Simulation summary

* near-interface C dangling bond (top-layer C_Si, three C–C back bonds) in model 4 of polar-face 4H-SiC/SiO2, 0.9 Å into the 4H-SiC from interface 1, the Si face, (0001), of 4H-SiC against SiO2, total charge 0, reaction: C-H + HF → C-F + H2: r2SCAN+rVV10 + transition-state theory with a kT/h prefactor (remark: one path at one site in one model; an end point may not be fully relaxed; more than one step, with one saddle converged; a lower spin state wasn't relaxed; not checked against measurements) common logarithm of the forward rate coefficient in s⁻¹, with zero-point correction, at 125 °C -32.9, common logarithm of the forward rate coefficient in s⁻¹, with zero-point correction, at 400 °C -13.9, base-10 logarithm of the reverse rate constant (s⁻¹) including zero-point energy at 125 °C -23.9, base-10 logarithm of the reverse rate constant (s⁻¹) including zero-point energy at 400 °C -8.6
* Si diffusing along a symmetric Σ5 (310)[001] tilt boundary in BCC molybdenum: PBEsol (remark: the same calculation in r2SCAN missed its lab check) relative energy of substitutional Si, referenced to the most stable Si state there 0.00 eV, E(Si interstitial or interstitialcy) − E(most stable Si state there) 0.50 eV
* TiCl4 on clean W(110), adsorbed as the whole molecule, 0.88 per square nanometre: vdW-DF2 (remark: the same calculation in r2SCAN+rVV10 missed its lab check; at best metastable, as a reacted form is lower in r2SCAN+rVV10) adsorbate binding energy Eb (more negative = stronger binding) -2.13 eV
* the reaction Ir(CH2CHCH2)(CO)3* + H* → Ir(CO)3* + CH3CHCH2* on Al/Ir-terminated IrAl(110): rev-vdW-DF2 (remark: this method missed its lab check; only an estimate, as no saddle converged) Ea relative to separately adsorbed reactants 0.77 eV
* (2×1) Si(001) with Cl termination everywhere else, band of the bend of SiH bonded to three Si (2 modes per cell) at the reacting site after the step H2Se(g) → SeH* + H* (at the two atoms of one dimer (bare Si and bare Si)), computational cell 2.4 nm² in area: r2SCAN+rVV10 (remark: not checked against measurements; this method's intensities are noisy on Si and Ge, and weak ones by twofold or more; the product may have lower forms) integrated IR absorption intensity per cell, polarised along the surface normal 0.0 km/mol
* hydrogen-occupied oxygen vacancy (one H) in a-In-Ga-Zn-O, metal atomic ratio In:Ga:Zn = 4:2:3: HISS (remark: a learned potential made the glass; not checked against measurements; leaves out levels buried in the valence band; some of its traps are shallow in r2SCAN, and may ionise in a larger cell) standard deviation over sites of the occupied Kohn-Sham defect level, charge -1 0.39 eV
* fcc Rh Σ5 (310)[001] symmetric tilt grain boundary with O segregant, areal solute density 1.09 atoms/nm²: RPBE (remark: the same calculation in r2SCAN missed its lab check) E_seg at the most stable site (reference: most stable site in bulk Rh, negative = bound) -1.27 eV
* SiO2/Si(110), Si dangling bond (backed by three Si, a centre of the Pb family) near the interface, 0.7 Å into the Si from interface 2, total charge 0, reaction: Si• + H2 → Si-H + H: r2SCAN + harmonic transition-state theory (remark: one path at one site in one model; the released atom ends up bonded, not free; only H's modes are counted; no tunnelling; the same calculation in HSE06 missed its lab check) kH/kD for the forward reaction at 125 °C 5.1, kH/kD for the forward reaction at 400 °C 3.0, deuterium kinetic isotope effect (kH/kD) for the backward reaction at 125 °C 3.3, deuterium kinetic isotope effect (kH/kD) for the backward reaction at 400 °C 2.1
* amorphous InGaZnO_x (In/Ga/Zn molar ratio 3/2/1), O atom (bonded to 1 In and 2 Ga; 3.60 Å from the defect) at an O vacancy (charge +2; the missing O was bonded to 2 In and 1 Ga; nearest metals In at 2.0 Å, In at 2.4 Å, Ga at 2.6 Å, Ga at 3.0 Å and Ga at 3.4 Å): r2SCAN (remark: such values missed their lab check; a learned potential made the glass) ¹⁷O C_Q 5.94 MHz, quadrupolar asymmetry 0.18
* monoclinic zirconia (space group P21/c, #14), nitrogen-on-oxygen substitution, charge +2, spin 1/2, on the O site with 3 Zr at a mean 2.09 Å, about C1 symmetry, nucleus: O with 3 Zr at 2.06 to 2.13 Å, 2.72 Å from the atom with the most spin: HSE06 ¹⁷O isotropic hyperfine coupling constant -8.43 MHz, b(¹⁷O) in A∥ = a + 2b -4.46 MHz, oxygen-17 quadrupole coupling constant (QCC) -0.90 MHz, η_EFG 0.26, Voronoi atomic spin population ρ 0.025 electrons, net s-electron spin within the atom's projector augmented-wave sphere 0.001 electrons
* gaseous GaEt3(PMe3): PBE0-D3(BJ) d(Ga-C), centre to ligand 1.998 Å, d(Ga-P), centre to ligand 2.501 Å, IAO atomic charge at the Ga centre 0.58 e, Bader charge of the central Ga atom 1.25 e
* 4H-SiC(0001) slab with every top-layer silicon atom terminated by one hydrogen atom, reaction Si-H* + MoO2Cl2 → Si-(MoO2Cl2·H)*, 0.98 nm² supercell, gas pressure 10 Pa: transition-state theory on optB88-vdW//r2SCAN+rVV10 (remark: r2SCAN+rVV10 missed its lab check on sticking probabilities; on the hexagonally stacked one of this polytype's two terraces; the product can fall back, so it assumes a further step that takes 1 s) lg(r_net / s⁻¹) per site, competing pathways excluded, T = 150 °C -10.6, lg(r_net / s⁻¹) per site, competing pathways excluded, T = 250 °C -8.7, lg(r_net / s⁻¹) per site, competing pathways excluded, T = 350 °C -8.1, lg(r_net / s⁻¹) per site, competing pathways excluded, T = 450 °C -8.7
* amorphous SiO2 surface carrying 2.1 × 10¹⁴ OSi(CH3)3/cm² and 2.1 × 10¹⁴ OH/cm², band of the symmetric Si-O stretch of OH bonded to Si (mixed with the bend of OH bonded to Si; motion of the slab's own bonds; one mode per cell), computational cell 1.5 nm² in area: r2SCAN+rVV10 (remark: one small patch, and a learned potential made the glass) average length of the bonds undergoing the stretching vibration 1.617 Å, Cartesian interatomic force constant along the bond 28.2 eV/Å², weight of the assigned motion in the band 31 %
* the (10-14)[1-210] symmetric tilt grain boundary in AlB2-type TiB2: RPBE (remark: not checked against measurements) γGB 2.771 J m⁻²
* reaction Ir(CH2CHCH2)(CO)3(g) + 1/2 H2(g) → Ir(s) + CH3CHCH2(g) + 3 CO(g): CCSD(T) with measured sublimation enthalpies enthalpy change of the reaction at 298 K 0.76 eV
* an interstitial O2 molecule in amorphous InGaZnO4, at a site beside a void where it rests at charge 0 as a triplet O2 molecule, with O bonded to no metal, and O bonded to no metal: HSE06 (relaxed in HSE06) (remark: a learned potential made the glass; not checked against measurements, and a related check on crystals missed; one site in one model; includes a lasting rearrangement of the glass) charge-state transition level (0/-1) under the CBM 1.04 eV